With ωB97M-V/SMD//B3LYP-D4 with no outer waters, we obtain for aqueous [Fe(C3H4N2)2(OH)(H2O)3]²⁺ (octahedral, sextet, ligand bound by 2 ring N, protonated at ring N ×2; ligand, in any protonation state: imidazole) a Wiberg index of the bond between iron and the ligand's endocyclic nitrogen of 0.29, a WBI of the Fe–O(hydroxide) bond of 0.66, a smallest Wiberg bond order among the Fe–OH2 bonds of 0.15 and a largest Fe–water Wiberg bond order of 0.18.